Simulation summary

With harmonic transition-state theory on rev-vdW-DF2, we obtain for the reaction Ir(CH2CHCHCH2)(Cp)* → Ir(Cp)* + CH2CHCHCH2* on Ir(211) (remark: this method missed its lab check on barriers) a log10 of the rate constant of the forward reaction in s⁻¹ at 200 °C of 11.8, a log10 of the rate constant of the forward reaction in s⁻¹ at 300 °C of 12.1, a log10 of the rate constant of the forward reaction in s⁻¹ at 400 °C of 12.3, a common logarithm of the rate constant of the back reaction in s⁻¹ per site, at 300 °C and unit coverages of -4.6 and a log₁₀ of the surface reaction probability per collision from the gas phase at 300 °C of 0.0. Calculations on a free pair of neutral sodium and antimony atoms (lowest electronic state found, relative to the separated-atom limit) with scalar-relativistic PBE0 (remark: not checked against measurements) yield a two-body interaction energy at 1.8 Å separation of 5.023 eV, a two-body interaction energy at 2 Å separation of 2.262 eV, a two-body interaction energy at 2.2 Å separation of 0.474 eV, a two-body interaction energy at 2.4 Å separation of -0.531 eV and a two-body interaction energy at 2.6 Å separation of -1.026 eV. With HSE06 ΔSCF on r2SCAN geometries, we obtain for a nearest-neighbor N(O)–F(O) pair in HfZrO4 (hafnium zirconate) in Pc, monoclinic (polar orthorhombic phase, Hf and Zr in alternate (001) planes, charge -2, on the O site with 2 Zr at 2.04 to 2.16 Å and 1 Hf at 2.13 Å and the O site with 2 Hf at 2.12 to 2.24 Å and 2 Zr at 2.15 to 2.26 Å, atom: N with 2 Zr at 2.12 to 2.13 Å, 2 Hf at 2.12 to 2.16 Å and 3 O at 2.59 to 2.69 Å, part of the defect) (remark: such values missed their lab check) a ΔEB(N 1s) relative to N_O (q = -1) of -0.05 eV. Calculations on the gas-phase SiHCl3···Al(C2H5)3 adduct formed prior to ligand exchange to SiHCl2CH2CH3 and Al(C2H5)2Cl (spin-zero state) with r2SCAN-D4//ωB97X-D3(BJ) (remark: not checked against measurements) yield a relative enthalpy at 298 K (vs. separated reactants) of -20.7 kJ/mol. Calculations on an O atom (bonded to 1 Ga and 3 Zn; 3.54 Å from the defect) at an O vacancy (charge +2; the missing O was bonded to 2 In and 2 Zn; nearest metals In at 2.2 Å, Zn at 2.2 Å, Zn at 2.2 Å, In at 2.3 Å and Zn at 3.6 Å) in a-InGaZnO (In:Ga:Zn = 5:1:6) with HSE06 on r2SCAN geometries (remark: such values missed their lab check; a learned potential made the glass; includes a lasting rearrangement of the glass) yield a ¹⁷O quadrupolar coupling constant C_Q of -2.97 MHz. With ωB97M-V//ωB97X-D3(BJ), we obtain for gaseous TaH2Cl3 (name: trichlorodihydridotantalum) a Cl 3p contribution to the orbital from which the electron is removed in vertical ionisation of 49 %, a H 1s contribution to the orbital from which the electron is removed in vertical ionisation of 33 %, a Ta 5d contribution to the orbital from which the electron is removed in vertical ionisation of 16 % and a √⟨r²⟩ of the orbital emptied upon vertical ionization of 2.1 angstrom. Calculations on the gas-phase dissociative electron attachment e⁻ + n-C3F7I → CF2ICF2⁻ (as loosely held pieces) + CF3 (parent molecule: heptafluoro-1-iodopropane) with ωB97M-V//ωB97X-D3(BJ) (remark: not checked against measurements) yield a thermodynamic energy threshold E_thr at 0 K of 0.75 eV. With HISS, we obtain for interstitial H near the a-HfO2/a-In3GaZn2O8 interface (0.2 Å into the amorphous HfO2 from interface 1, bonded to 1 O in charge +1 and to 1 In + 1 Zn in charge -1, EF at the VBM of amorphous In3GaZn2O8, vs. H2 molecules) (remark: one site in one model; not checked against measurements) a ΔEf, charge state +1 of -3.38 eV and a ΔEf, charge state -1 of 3.52 eV. With scalar-relativistic r2SCAN, we obtain for a free pair of neutral calcium and chromium atoms (best candidate found for the electronic ground state) an energy difference ΔE between the second-lowest and lowest electronic configurations found at a separation of 0.9 Å of 0.21 eV, an energy difference ΔE between the second-lowest and lowest electronic configurations found at a separation of 1 Å of 0.04 eV, an energy difference ΔE between the second-lowest and lowest electronic configurations found at a separation of 1.1 Å of 0.42 eV, an energy difference ΔE between the second-lowest and lowest electronic configurations found at a separation of 1.2 Å of 0.68 eV, an energy difference ΔE between the second-lowest and lowest electronic configurations found at a separation of 1.3 Å of 0.75 eV and an energy difference ΔE between the second-lowest and lowest electronic configurations found at a separation of 1.4 Å of 0.65 eV. With optB88-vdW//rev-vdW-DF2, we obtain for an adlayer of CH3 on Ni-terminated δ-Ni2Si(100) (axes b < a < c) (1.05 nm² cell) (remark: not checked against measurements) a ΔE_ads per adsorbate (mean, 1.0 nm^-2, negative = exothermic) of -2.10 eV, a ΔE_ads per adsorbate (mean, 3.8 nm^-2, negative = exothermic) of -2.08 eV, a ΔE_ads per adsorbate (mean, 5.7 nm^-2, negative = exothermic) of -2.00 eV, a ΔE_ads per adsorbate (mean, 6.7 nm^-2, negative = exothermic) of -1.98 eV, a ΔE_ads per adsorbate (mean, 7.6 nm^-2, negative = exothermic) of -1.94 eV and a ΔE_ads per adsorbate (mean, 8.6 nm^-2, negative = exothermic) of -1.83 eV. Calculations on Ge(N) in β-trisilicon tetranitride (nitrogen site having 3 silicon neighbours, mean distance 1.73 Å, excess of spin-up over spin-down worth 0 μB at charge +1 and 1 μB at charge 0) with HSE06 (remark: one charge is never the lowest (negative U); such values missed their lab check) yield an emission linewidth at 0 K for electron capture by the +1 charge state of 0.55 eV and an emission linewidth at 0 K for hole capture by the 0 charge state of 0.44 eV. With r2SCAN+rVV10, we obtain for the reaction O-H* + MoCl5 → O-MoCl4* + HCl at a full inhibitor layer of butyl(dimethylamino)dimethylsilane (bound by SiMe2(nBu)(NMe2) + H* → SiC6H15* + C2H7N; 2.7 per nm²), less one molecule per cell, on amorphous Al2O3 film surface with an areal OH density of 7.2/nm² (1.11 nm² supercell) (remark: not checked against measurements; an unconfirmed saddle; one patch of a glass that a learned potential made; the reference layer relaxed to a lower form; the slab has a lower form) a saddle-point energy relative to the isolated reactants of -0.12 eV, an activation energy Ea referenced to the adsorbed state of 1.10 eV and an inhibitor-induced shift in transition-state energy (inhibited minus uninhibited surface, each at its best site) of 1.19 eV.